DFT results

formula & case & method & remark & XPS chemical shift ΔEb of the Zn 2p level relative to its mean in the defect-free film [eV] \\
\hline
InGaZnO₄ (amorphous, low density, 5.53 g/cm³) & Zn atom (neighbours O at 1.92, 1.99, 2.02 and 2.09 Å; nearest metal Ga at 2.84 Å), defect-free, quenched sample 3 & LAK ΔSCF on r²SCAN geometries & not checked against measurements; a learned potential made the glass & 0.07 \\